Computed values

reaction Rh(C2H4)2(acac)* → Rh(C2H4)(acac)* + C2H4* on Rh(211) precovered with 11.2 B per nm², 1.78 nm² cell, acac: acetylacetonate by rev-vdW-DF2 (remark: DFT didn't follow the whole path) -> Rh-C separation at the saddle point for the dissociating bond 2.10 Å, magnitude of the TS imaginary frequency with the slab atoms held fixed 22 1/cm, q_ads(TS), net Bader charge -0.56 e, zero-point energy correction to the forward activation energy -0.02 eV